Calculated properties

F_O in amorphous In-Ga-Zn-O (In:Ga:Zn = 1:3:6) | DD-PBE0 (remark: a learned potential made the glass; not checked against measurements; some of the neutral vacancies are shallow in r2SCAN, and may ionise in a larger cell) | standard deviation over sites of the Fermi level, counted upwards from the conduction band minimum, at which the ion takes two electrons and parts into a neutral O vacancy and a distant ion (charge +1): 0.24 eV